crystal & space group & case & functional & remark & result \\
\hline
Mg2Cd2HgS5 & Cm & (010) surface, 8.2 Å film & HISS & doubtful: it includes the strain energy of another functional's geometry & specific surface energy 0.48 J m-2 \\
Sr$_{3}$Pd$_{2}$Ge$_{4}$ & - & slab cut parallel to the (110) plane, with a thickness of about 8 Å, orientation given in the ordered crystal's own axes & HSE06 hybrid DFT & doubtful: this k-mesh is coarse for a metal & WF 3.42 eV \\
Ga$_{3}$Al$_{3}$N$_{5}$As & P3m1, no. 156 & neutral V$_{\mathrm{Al}}$ defect (site 3 of 3), 48-atom host supercell & GGA-PBEsol & - & density of states N(E) averaged over approximately E$_{F}$ ± 0.4 eV 0.082 states/eV per atom \\
IrAlO$_{4}$ & P2$_{1}$/c, no. 14 & - & GGA-PBEsol & - & density of states N(E) averaged over approximately E$_{F}$ ± 0.4 eV 0.373 states/eV per atom \\
MgBeGe$_{2}$P$_{4}$ & I$\bar{4}$, no. 82 & - & r2SCAN meta-GGA & - & average volume per atom 19.7 Å3/atom \\
Sn$_{3}$Ge$_{3}$Se$_{5}$Te & P3m1, no. 156 & neutral Ge$_{\mathrm{Sn}}$ defect (site 2 of 3), 36 atoms per supercell, pure elements as reference & GGA-PBEsol & - & E$_{f}$ 0.36 eV \\
Ga$_{2}$TeSe & P3m1, no. 156 & atomically thin sheet, 3L & PBEsol+D3(BJ) & doubtful & electron affinity (EA) 3.79 eV \\
LaY4Se5 & R-3m & neutral Se interstitial, 30-atom cell, from the pure elements & HSE06 hybrid DFT & doubtful: it includes the strain energy of another functional's geometry & E$_{f}$ 0.68 eV \\
KNaTl$_{2}$Cl$_{8}$ & I$\bar{4}$, no. 82 & - & GGA-PBEsol & - & one-third of the trace of the high-frequency dielectric tensor 3.349; orientationally averaged refractive index in the long-wavelength limit 1.830 \\
Pt$_{9}$InSn$_{2}$ & P4/mmm, no. 123 & neutral Pt$_{\mathrm{Sn}}$ defect, 24 atoms per supercell, pure elements as reference & AM05 & doubtful: it includes the strain energy of another functional's geometry & E$_{f}$ 2.37 eV \\
Ba2P7I & P21/m & S substituting for P (site 5 of 5), 1 in 28 & HSE06 hybrid DFT & - & a-axis lattice constant 6.379 Å; cell parameter along the b axis 7.002 Å; c 12.21 Å; mean distance between the dopant and its 3 nearest neighbours 2.514 Å; relative variation of the volume per atom -0.026 % \\
TiCoNi$_{2}$Si$_{2}$ & P2$_{1}$/m, no. 11 & - & GGA-PBEsol & - & density of states N(E) averaged over approximately E$_{F}$ ± 0.4 eV 0.669 states/eV per atom \\
Pt4S4Se3Te & P3m1 & - & HSEsol & - & density of states N(E) averaged over approximately E$_{F}$ ± 0.4 eV 0.069 states/eV per atom \\
SnGeSi$_{14}$ & Cm, no. 8 & neutral Cu$_{\mathrm{i}}$ defect, 48-atom host supercell & r2SCAN meta-GGA & - & largest host-atom relaxation distance 0.088 Å \\
Y3Sc3AsS5 & Cm & - & HISS & - & average volume per atom 19.7 Å3/atom \\
SnGe$_{6}$STe$_{6}$ & Cm, no. 8 & neutral V$_{\mathrm{Te}}$ defect (site 5 of 6), 42-atom host supercell & r2SCAN meta-GGA & - & cell spin magnetic moment 0.000 μB; max. atomic spin moment m$_{s}$ 0.000 μB \\